We ran r2SCAN on the 197Au Mössbauer spectrum of Zr2TiAuN in P4/mmm and found that its quadrupole splitting (Au) is -0.94 mm/s, its field gradient Vzz (Au) is -8.86 ×10²¹ V/m² and its field gradient's asymmetry (Au) is 0.13.

When the 197Au Mössbauer effect in MoPd₄Au in Pmmm, #47 is calculated with r2SCAN, the quadrupole splitting (Au) is 0.26 mm/s, the field gradient Vzz (Au) is 2.45 ×10²¹ V/m² and the field gradient's asymmetry (Au) is 0.10.